Simulation summary

Cu(cyclo[CH2CH2CHCHCH2CHCHCH])(hfac) adsorbed on Al/Cu-terminated θ-CuAl2(101), hfac: hexafluoroacetylacetonate; rev-vdW-DF2 (remark: a bond is so stretched that an adsorbate may be little more than its pieces); shortest bond from adsorbate Cu to surface Cu: 2.45 Å; shortest bond from adsorbate Cu to surface Al: 2.56 Å; shortest bond from adsorbate C to surface Al: 2.08 Å; shortest bond from adsorbate O to surface Al: 1.76 Å; shortest bond from adsorbate C to surface Cu: 2.04 Å; longest C-C bond length within the adsorbate: 1.54 Å